First-principles data

BLYP run on Ni3Al4(001) surface in C2/m, thickness t = 9.1 Å (remark: doubtful: it includes the strain energy of another functional's geometry) finished: E_surf = 1.03 J/m²
DFT (PBEsol) run on Nb(110) surface, thickness t = 18.5 Å finished: E_surf = 2.29 J/m² [lab value: Nb (Im-3m): mean surface energy = 2.1 J/m² (high temperature, printed temperature unit doubtful)]
DFT (PBE) run on NbMo5(010) surface in Cmmm, thickness t = 8.9 Å (remark: doubtful: it includes the strain energy of another functional's geometry) finished: E_surf = 2.66 J/m²
DFT (PBEsol) run on Li4Cu2AgAl(11-20) surface in R-3m, thickness t = 6.4 Å finished: E_surf = 0.86 J/m²
optB88-vdW run on IrPtGeSi(100) surface in Pmn21, thickness t = 7.2 Å (remark: doubtful: it includes the strain energy of another functional's geometry) finished: E_surf = 1.76 J/m²
DFT-LDA run on ScGaN2 in P3m1, (11-20) surface, 5.1 Å film (remark: doubtful: it includes the strain energy of another functional's geometry) finished: E_surf = 1.71 J/m²
PET-OMat-S (machine-learned potential) run on GaAlN2(100) surface in Pmn21, thickness t = 4.8 Å finished: E_surf = 2.02 J/m²
DFT (PBE) run on VWMoSi6(100) surface in Fmm2, thickness t = 9.0 Å (remark: doubtful: it includes the strain energy of another functional's geometry) finished: E_surf = 2.20 J/m²
r2SCAN meta-GGA run on LaPd2Sb2(100) surface in P4/nmm, thickness t = 7.0 Å (remark: doubtful: it includes the strain energy of another functional's geometry) finished: E_surf = 0.87 J/m²
DFT (PBEsol) run on PdTe2(11-20) surface in P-3m1, thickness t = 4.0 Å finished: E_surf = 0.61 J/m²
DFT (PBE) run on TiMoAl6(010) surface in C2/m, thickness t = 5.7 Å finished: E_surf = 1.83 J/m²
DFT (PBE) run on SnSiO4(100) surface in I-4, thickness t = 8.0 Å finished: E_surf = 0.42 J/m²